First-principles data

monoclinic Ga6NP2As3 (space group No. 5) by r2SCAN+D3(BJ)-ATM+SOC → computed largest eigenvalue gap in the neighborhood of the Fermi level 0.715 eV, computed energy of the lowest unoccupied state relative to the highest occupied state 0.715 eV
tetragonal AgCuAl2Te4 (space group No. 82), bismuth replacing tellurium, substituted fraction x = 1/16 by r2SCAN+D4 → computed largest eigenvalue gap in the neighborhood of the Fermi level 1.288 eV, computed energy of the lowest unoccupied state relative to the highest occupied state 0.000 eV
Mg3TiTa3N8 (space group R-3m), neutral Ta vacancy, 30-atom cell by r²SCAN → average outward breathing displacement of the defect's nearest neighbours 0.161 Å, largest displacement of a host atom 0.265 Å
monoclinic Ti2VTa2C5 (space group No. 8) by r²SCAN → cell length a 5.337 Å, unit-cell parameter b 3.087 Å, c lattice constant 12.64 Å, ρ 9.157 g/cm³, average nearest-neighbor distance 2.164 Å, mean bond length at the Ti site for 6-fold coordination 2.174 Å
sulphotsumoite (Bi3Te2S), platinum replacing bismuth (next to 3 S), substituted fraction x = 1/18 by HSE → computed energy of the lowest unoccupied state relative to the highest occupied state 0.000 eV
tetragonal CaTi2In4 (space group No. 139) by GGA-PBEsol → E_form -0.29 eV/atom
tetragonal Ni3Sn (space group No. 139), lead replacing tin, substituted fraction x = 1/8 by GGA-PBEsol → DOS near EF (about ±0.4 eV) 0.950 states/eV per atom
tetragonal Ta5W4Pt (space group No. 123), (110) surface plane, 9.1 Å thick film by GGA-PBEsol → work function φ 4.79 eV
monoclinic In5P3Sb2 (space group No. 5), (100) surface plane, 19.4 Å thick film by HISS+SOC → computed minimum vertical band gap 1.451 eV
tetragonal Sc2VAsO8 (space group No. 119) by GGA-PBEsol → static relative permittivity 15.2
tetragonal Cu2HgSnTe4 (space group No. 121), tungsten replacing tin, substituted fraction x = 1/4 by DFT-LDA (remark: doubtful: the moment doesn't fit the electron count, so bands are partly filled on this k-mesh) → computed energy of the lowest unoccupied state relative to the highest occupied state 0.000 eV
orthorhombic NbO2I (space group No. 62), sheet, thickness of 2 layers by DFT-LDA → ionisation energy 5.83 eV
Zr6In2N (space group Fm-3m), O substituting for N, 1 in 4 by SG4 → DOS near EF (about ±0.4 eV) 0.961 states/eV per atom
hexagonal La3Pt2In3 (space group No. 189), (10-10) surface plane, 6.7 Å thick film by HSE → work function φ 2.87 eV
hexagonal holmium(III) oxide by r²SCAN (remark: not the ground state; doubtful: the cell isn't fully relaxed) → computed energy gap 2.24 eV [experimental value: Ho2O3 (Ia-3): band gap 5.3 eV]
YAl (space group Cmcm), (001) surface, 4.4 Å film by HSE12+SOC (remark: doubtful: it includes the strain energy of another functional's geometry) → surface energy per unit area 1.28 J m-2
monoclinic GaAl2N3 (space group No. 12), (100) surface plane, 18.5 Å thick film by HSEsol → electron affinity χ 2.22 eV
Sc3InC (space group R-3m), P substituting for C, 1 in 7 by HSE → DOS near EF (about ±0.4 eV) 0.197 states/eV per atom
monoclinic In3Ga5P8 (space group No. 8), neutral phosphorus-on-gallium antisite (site 2 of 5), 48-atom simulation cell, with respect to the elemental phases by PET-OMat-S (machine-learned potential) → formation enthalpy 2.41 eV
PdGeSe4, neutral vacant palladium site in a sheet, periodic cell with 36 atoms by GGA-PBEsol → work function φ 5.65 eV
hexagonal CaCd2 (space group No. 194), (10-10) surface plane, 10.3 Å thick film by r²SCAN → DOS near EF (about ±0.2 eV) 0.589 states/eV per atom
dolerophanite (Cu2SO5), fluorine replacing oxygen (site 3 of 4), substituted fraction x = 1/20 by r²SCAN → cell length a 9.403 Å, unit-cell parameter b 6.305 Å, c lattice constant 7.762 Å, mean dopant–nearest-neighbour distance 1.590 Å, relative change in volume per atom 2.560 %
CsAu2P (space group Cmcm) by HSE → computed energy gap 1.67 eV
MoRu2Ni (space group Imm2) by r²SCAN → cell length a 2.731 Å, unit-cell parameter b 8.436 Å, c lattice constant 4.620 Å, ρ 11.13 g/cm³, average nearest-neighbor distance 2.596 Å, shortest nearest-neighbor distance 2.590 Å